crystal, symmetry, case, theory, remark, result
gaseous Ga(CH2SiMe3)Cl2, -, name: dichloro(trimethylsilylmethyl)gallium, ωB97M-V without VV10//ωB97X-D3(BJ), not checked against measurements, mean electronic polarisability at zero frequency 19.3 Å^3
4H-carborundum, P6_3mc, "point defect Y(C), 4H lattice with 1·10²⁰ cm⁻³ Y_C(k) centers, off-site geometry, +2 charge state, 1 unpaired electron each, ignoring phonon scattering by electrons and holes, average over x, y and z", r2SCAN + T-matrix and Boltzmann transport, this method missed its lab check on dopants that give free carriers; the defect's scattering is probably a little low; leaves out scattering by the defect's spin or reorientation, κ_ph at T = 200 K 173 W/mK; κ_ph at T = 400 K 87.4 W/mK; κ_ph at T = 600 K 64.8 W/mK
a shorted capacitor of tetragonal (P4mm) BaTiO3 (001) between Al(001) electrodes, -, "16 cation planes thick, ending in TiO2 below and BaO above, fcc Al strained to fit the film, abrupt single-domain model, polarized away from the top interface, planes counted from the interface that the polarization points away from", r2SCAN+rVV10, not checked against measurements; an electrode reconstructed, N(E_F) in cation plane 13 0.010 per eV per cation; N(E_F) in cation plane 14 0.80 per eV per cation; N(E_F) in cation plane 15 0.015 per eV per cation; N(E_F) in cation plane 16 1.1 per eV per cation
gas-phase dissociative ionization e⁻ + Te(tBu) → Te + tBu⁺ + 2 e⁻, -, -, PBE0-D3(BJ)//ωB97X-D3(BJ), not checked against measurements, "E_th (thermochemical, 0 K) 8.69 eV"
amorphous Si2N2O network, -, "reaction Si-N + H2 → Si-H + H-N of one molecule with one Si-N bond, a single 1.73 Å bond taken as typical, Si under attack has 1 Si–O and 3 Si–N bonds, leaving N bridges 3 Si with angles of 86° and 119° to the attacked bond", r2SCAN+rVV10, this method missed its lab check on reaction energies; a learned potential made the glass; the attacked bond doesn't fully break, "reaction energy ΔE referenced to the isolated molecule and the bare glass, negative if favorable 1.72 eV"
Be-Ge co-doped wurtzite AlN with 25% Be and 25% Ge on the cation sites, -, "stress-free, Al24Be12Ge12N48 SQS supercell, one configuration, monodomain", HSE, not checked against measurements, "e33 0.99 C/m2; e31 -0.34 C/m2; e15 -0.19 C/m2; effective piezoelectric stress coefficient e31,f of a clamped film -0.58 C/m2"
gas-phase DEA reaction WOCl + e⁻ → WO + Cl⁻, -, -, B2GP-PLYP-D3(BJ)//ωB97X-D3(BJ), not checked against measurements; a ground state's spin is unsure, "E_th (thermochemical, 0 K) 0.96 eV"
wurtzite GaN containing 33.3 at.% indium relative to total cations, -, "stress-free, Ga32In16N48 SQS supercell, one configuration", HSE, the same calculation in r2SCAN+rVV10 missed its lab check, ε∞ (E ⊥ c) 5.59; ε_zz^∞ (z ∥ c) 5.76